DFT results

HSE06@PBE gives Sb6SSe2Te6 in Cm, No. 8 a computed energy gap of 0.45 eV.